First-principles data

r2SCAN run on Sr₂Ca₂Cu(PO₄)₃ (#82) finished: shear elastic modulus = 43 GPa, Young's modulus = 109 GPa
r2SCAN run on LiMgHf₂B₆ (#164) finished: formation energy per atom = -0.70 eV atom⁻¹
HSE06 run on Na₃Li₈CuAl₁₂O₂₄ (#164) finished: calculated band gap = 4.91 eV
r2SCAN+rVV10 run on MgAl₂SiN₄ (#31) finished: volume = 10.5 Å^3/atom